First-principles data

Formula & Space group & System & Method & Remark & Result \\
\hline
hafnon (HfSiO4) & - & silicon-on-hafnium antisite defect next to a silicon-on-hafnium antisite defect (SiHf–SiHf), charge -1, spin 1/2, about C1 symmetry & HSE & this charge is never the stable one & N↑ − N↓ summed over all Hf atoms 0.00 electrons; N↑ − N↓ summed over all O atoms 0.37 electrons; N↑ − N↓ summed over all Si atoms 0.63 electrons \\
ZrN & Fm-3m & potassium diffusion via vacancies, on Zr's site, paired with a vacancy of Zr & RPBE on r2SCAN geometries & not checked against measurements; activation energies built on it missed their lab check & migration barrier in all three dimensions 3.92 eV; energy of the highest solute–vacancy exchange transition state above the lowest-energy solute–vacancy pair 2.22 eV \\
α-cristobalite SiO2(101) surface with 4.9 single silanol groups/nm² & - & reaction O-AlMe(OiPr)* + NH2 → O-AlMe(OCMe2)* + NH3 (hydrogen abstraction by a radical; following O-H* + AlMe2(OiPr) → O-AlMe(OiPr)* + CH4; the grafted Al is bonded to one O and one OH of the surface), 1.63 nm² cell & transition-state theory on HSE06-D3(BJ)//r2SCAN+rVV10 & not checked against measurements; depends by tenths of an eV on whether the radical is hydrogen-bonded; depends on whether the radical takes a hydrogen bond; the saddle may be that of another motion & log10 of the rate constant (s⁻¹) for reaction from the adsorbed state at 100 °C 11.0; log10 of the rate constant (s⁻¹) for reaction from the adsorbed state at 200 °C 11.5; log10 of the rate constant (s⁻¹) for reaction from the adsorbed state at 300 °C 11.8; log10 of the rate constant (s⁻¹) for reaction from the adsorbed state at 400 °C 12.0 \\
Hf & P63/mmc & interstitial Ni & PBEsol on r2SCAN geometries & not checked against measurements & solution energy of Ni relative to bulk Ni 1.20 eV \\
HCl-treated MoO3(010) (alpha phase, bare before treatment, 10.8 molecules adsorbed per nm²) & - & reaction HCl(g) → HCl(surface, split or whole), 1.29 nm² cell & HSE06//r2SCAN+rVV10 & not checked against measurements; a rebuilt layer, which a real surface needn't reach; the slab may be too thin & cumulative average reaction energy up to this coverage, starting from zero -0.22 eV; incremental reaction energy, averaged from 7.0 per nm² up to this coverage -0.17 eV \\
In-site-doped In2O3 (Ia-3) with [B]/([B] + [In]) = 3.12% (9.5×10²⁰ cm⁻³) & - & periodic array of neutral dopants, site beside 6 O, at the undoped r2SCAN lattice, site symmetry 1, no spin-orbit coupling & TASK on r2SCAN geometries & not checked against measurements; another form is close in energy, and other methods may prefer it & dopant scattering strength for electrons 1.21 eV from the band edge at scattering vector 0.62 Å⁻¹, as rms matrix element times cell volume 81 eV Å³ \\
CC(CF3)O(ads) → CF3CO(ads) + C(ads) on Rh(100) & - & - & r2SCAN+rVV10//rev-vdW-DF2 & the same calculation in rev-vdW-DF2 missed its lab check & forward barrier Ea,fwd, referenced to the adsorbed reactant 0.72 eV \\
O vacancy with 2 added H atoms near the amorphous Al2O3/amorphous SiO2 interface & - & 2.6 Å into the amorphous Al2O3 from interface 1 & r²SCAN & one site in one model; one charge is only metastable; the passivant doesn't stay bonded at the defect; includes a wider rearrangement of the stack; the same calculation in HSE06 missed its lab check & thermodynamic charge-state transition energy (+3/+2) measured from the valence band top of amorphous Al2O3 -0.85 eV \\